Calculated properties

SrLaInO4 in Pca2_1, no. 29; r²SCAN; average QTAIM charge of Sr: 1.59 e; average QTAIM charge of La: 2.10 e; average QTAIM charge of In: 1.91 e; average QTAIM charge of O: -1.40 e
SrCaBr4 in P2/m, no. 10; r2SCAN+rVV10; average QTAIM charge of Sr: 1.59 e; average QTAIM charge of Ca: 1.57 e; average QTAIM charge of Br: -0.79 e